Calculated properties

r²SCAN predicts that the (110) surface of Pb2ZrTiO6 (I4mm) (ending in ZrTiO4 over Pb2O2, from the bulk band edges) has an electron affinity of 2.61 eV.
HSE06 gives a (21-30) slab of 6H-SZn (terminated by a half-occupied layer of SZn, with SZn beneath, from the bulk band edges) an electron affinity of 3.40 eV. Experiment gives SZn (phase not stated) an electron affinity of 3.9 eV (300 K).
r²SCAN predicts that a (11-20) slab of stillwellite-type BBaO5P (terminated by 2 O, with 2 O, Ba2P2, 2 O, B, O, 2 O and 2 O beneath, from the bulk band edges) has an electron affinity of 0.75 eV.
r2SCAN+rVV10 predicts that a (1 1 2) slab of SeTeZn2 (P-4m2) (SeTeZn2-terminated, with SeTeZn2 beneath, from the bulk band edges) has an electron affinity of 4.06 eV.
r2SCAN+rVV10 gives a (0 1 0) slab of AlScTe3 (Ama2) (Te-terminated, with Te and Al beneath, from the bulk band edges) an electron affinity of 4.42 eV.
r2SCAN+rVV10 predicts that a (0 1 0) slab of Bi3InSe8Sn2 (C2/m) (Bi3InSe8Sn2-terminated, with Bi3InSe8Sn2 beneath, from the bulk band edges) has an electron affinity of 4.70 eV.
HSE06 predicts that a (1 0 -2) slab of In6S7 (P21/m) (In-terminated, with 2 S beneath, from the bulk band edges) has an electron affinity of 4.42 eV.
r²SCAN predicts that a (1 0 0) slab of Ag3BiS6Y2 (C2/m) (YAgS2-terminated, with YAgS2 beneath, from the bulk band edges) has an electron affinity of 3.34 eV.
HSE06 gives a (0 0 1) slab of NNbO3Sr2 (Cmcm) (terminated by a half-occupied layer of ON, with Sr2NbO2 beneath, from the bulk band edges) an electron affinity of 3.83 eV.
HSE06 predicts that a (1 1 0) slab of Be3Se4Zn (P-43m) (Se-terminated, with 2 Be beneath, from the bulk band edges) has an electron affinity of 2.90 eV.
HSE06 predicts that a (01-12) slab of B2HfO6Sr (R-3) (O-terminated, with B, O, O and SrHf beneath, from the bulk band edges) has an electron affinity of 1.44 eV.
HSE06 predicts that a (1 0 1) slab of AlHO4Sr3 (I4/mcm) (terminated by a half-occupied layer of HO2, with Sr, O, SrAl, O, Sr, HO2 and Sr beneath, from the bulk band edges) has an electron affinity of -0.16 eV.
r²SCAN predicts that the (11-20) surface of YInO3 (P63cm) (ending in O over 2 O, 3 In, 2 O, O and Y6O6, from the bulk band edges) has an electron affinity of 3.41 eV.
HSE06 gives a (1 0 0) slab of BaCuLaS3 (Pnma) (terminated by a half-occupied layer of Cu, with S, Ba, S, S, La, La, S, S, Ba, S and 2 Cu beneath, from the bulk band edges) an electron affinity of 2.93 eV.
HSE06 gives the (101) surface of scheelite-type LuVO4 (I41/a) (ending in Lu over O, from the bulk band edges) an electron affinity of 2.87 eV.
HSE06 predicts that a (2 1 0) slab of Hg3MgTe4 (P-43m) (terminated by Hg (out of MgHg), with a half-occupied layer of Te, a half-occupied layer of Hg and 2 Te beneath, from the bulk band edges) has an electron affinity of 4.58 eV.
r²SCAN gives a (0001) slab of AlH6K2Li (R-3m) (terminated by a half-occupied layer of Li, with K beneath, from the bulk band edges) an electron affinity of 0.29 eV.
r²SCAN gives the (100) surface of CaNbF6 (C2/m) (ending in F over CaNbF4, from the bulk band edges) an electron affinity of 3.91 eV.
HSE06 predicts that the (100) surface of Ba3In2O5F2 (I4/mmm) (ending in Ba3In2O5F2 over Ba3In2O5F2, from the bulk band edges) has an electron affinity of 1.16 eV.
r²SCAN predicts that a (1 1 0) slab of O6Pt3Zn (Cmmm) (terminated by a half-occupied layer of ZnPt, with 2 O beneath, from the bulk band edges) has an electron affinity of 4.53 eV.
HSE06 gives a (1 0 1) slab of O8SeTe3 (P-1) (O-terminated, with O, Se, O, Te (out of Te2O), TeO (out of Te2O), 2 O, O, O and Te beneath, from the bulk band edges) an electron affinity of 3.07 eV.
HSE06 predicts that a (1 3 0) slab of Al2SeTe2 (Imm2) (Al-terminated, with Te beneath, from the bulk band edges) has an electron affinity of 4.13 eV.
r2SCAN+rVV10 predicts that a (1 0 0) slab of orthorhombic S2Si (S-terminated, with Si beneath, from the bulk band edges) has an electron affinity of 3.33 eV.
HSE06 predicts that a (0 0 1) slab of O3PbZr (Pbam) (O-terminated, with O and 2 Zr beneath, from the bulk band edges) has an electron affinity of 1.84 eV.
r²SCAN predicts that the (100) surface of CdZnS2 (P-4m2) (ending in CdS over ZnS, from the bulk band edges) has an electron affinity of 4.17 eV.
r2SCAN+rVV10 predicts that the (0001) surface of TlTmS2 (R-3m) (ending in half a plane of Tl over S, from the bulk band edges) (remark: 4f levels left out) has an electron affinity of 2.44 eV.
HSE06 predicts that a (1 0 0) slab of delta-O3SiSr (O-terminated, with O and Sr beneath, from the bulk band edges) has an electron affinity of 1.73 eV.
HSE06 gives a (0 1 0) slab of AgGaSSe (Cc) (S-terminated, with Ga beneath, from the bulk band edges) an electron affinity of 4.47 eV.
HSE06 predicts that the (010) surface of (H3O)2ZrF6 (C2/c) (ending in 2 H over 2 F, from the bulk band edges) has an electron affinity of 1.68 eV.
r²SCAN gives a (1 0 0) slab of Cu2O5Y2 (Pna21) (terminated by a half-occupied layer of O, with Cu, Y, a half-occupied layer of O and O beneath, from the bulk band edges) an electron affinity of 4.20 eV.
r²SCAN predicts that a (10-10) slab of CCdFO3Rb (P-6m2) (Rb-terminated, with 2 O beneath, from the bulk band edges) has an electron affinity of 1.41 eV.
HSE06 predicts that a (0 1 0) slab of H2LiO3P (Pna21) (H-terminated, with H (out of Li2H2), PO, O, O, H, Li2H (out of Li2H2) and O beneath, from the bulk band edges) has an electron affinity of -1.30 eV.